reactant complex of the gas-phase protolysis Cu(dmap)2 + CH3CH(CH3)OH → Cu(CH3CH(CH3)O)(dmap) + Hdmap, doublet; Hdmap: 1-dimethylamino-2-propanol, dmap: 1-dimethylamino-2-propoxide by ωB97X-D3(BJ) => S − S(separated reactants) at 298 K and 1 bar -179.3 J/(mol K), overall charge on the first reactant's atoms by Hirshfeld (stockholder) partitioning 0.11 e, excess of spin-up over spin-down electrons on the first reactant's atoms 1.00
non-crystalline SiC hydrogenated to 42 at.% H (cell formula Si40C44H60), reaction Si-CH3 + HBr → Si-Br + CH4 of one molecule with one Si-CH3 bond, one representative site: d(Si–C) = 1.86 Å, attacked Si neighbors 4 C, leaving C neighbors 3 H + 1 Si, ∠Si–C–X = 107°, 113°, 114° from this bond by rev-vdW-DF2 on r2SCAN+rVV10 geometries (remark: barely checked against measurements; the glass is a bond-switching model; probably about 0.2 eV too low, to judge by coupled cluster on molecules; the highest of 2 saddles) => transition-state energy relative to the gas-phase molecule and pristine glass 1.52 eV, barrier height from the molecule's lowest-energy configuration adjacent to the bond 1.37 eV